DFT results

GaAl₂P₂Sb (I4̄m2, #119) by PET-OMat-S+D3(BJ) (machine-learned potential) => ΔHf -0.3 eV atom⁻¹